Computed values

scission of surface-bound CCHO into surface-bound HCO and a carbon adatom on Ru(0001)
functional: harmonic transition-state theory on RPBE//rev-vdW-DF2
base-10 logarithm of the forward reaction rate constant in s⁻¹ at 200 °C: 7.3
base-10 logarithm of the forward reaction rate constant in s⁻¹ at 300 °C: 8.3
base-10 logarithm of the forward reaction rate constant in s⁻¹ at 400 °C: 9.0
base-10 logarithm of the per-site reverse rate constant in s⁻¹ at 300 °C and unit coverages: 7.9

surface reaction Mo(CO)₆(ads) → Mo(CO)₅(ads) + CO(ads) on NH-covered Mo(110) (4.6 NH per nm²), supercell area of 1.75 nm²
functional: harmonic transition-state theory on r2SCAN+rVV10//rev-vdW-DF2
remark: the same calculation in rev-vdW-DF2 missed its lab check on clean surfaces' barriers; no saddle, as the path falls straight to the products; may be too fast, as any rise to the separated fragments isn't counted
base-10 logarithm of the forward reaction rate constant in s⁻¹ at 200 °C: 11.7
base-10 logarithm of the forward reaction rate constant in s⁻¹ at 300 °C: 12.0
base-10 logarithm of the forward reaction rate constant in s⁻¹ at 400 °C: 12.2
log10 γ (reaction probability per gas-phase collision with the surface, no blocking by the layer, 300 °C): 0.0